DFT results

With r²SCAN, we obtain for the (001) face of TiPtAu in P4/nmm (8.5 Å thick film) a surface energy of 1.77 J/m2.
Calculations on the (100) face of HfPdCu in I4mm (8.4 Å thick film) with r2SCAN+SOC (remark: doubtful: it includes the strain energy of another functional's geometry) yield a surface energy of 2.38 J/m2.
With HSE06, we obtain for the (101) face of MgZr2Au3 in P4/mmm (11.9 Å thick film) (remark: doubtful: it includes the strain energy of another functional's geometry) a surface energy of 1.57 J/m2.
Calculations on the (110) face of TiAgAl2 in P4mm (10.5 Å thick film) with r2SCAN+SOC (remark: doubtful: it includes the strain energy of another functional's geometry) yield a surface energy of 1.32 J/m2.
Calculations on the (010) face of Co2P2O7 in P21/c (4.8 Å thick film) with r2SCAN+rVV10 (remark: not the ground state) yield a surface energy of 0.89 J/m2.
With HSE06, we obtain for the (110) face of MgBeSe2 in I-42d (6.0 Å thick film) a surface energy of 0.49 J/m2.
Calculations on the (11-20) surface of In3GaP2Sb2 in R3m (6.5 Å film) with LDA (remark: doubtful: it includes the strain energy of another functional's geometry) yield a surface energy of 0.64 J/m2.
Calculations on the (100) face of LaYSbO2 in I4mm (9.8 Å thick film) with PBEsol yield a surface energy of 0.89 J/m2.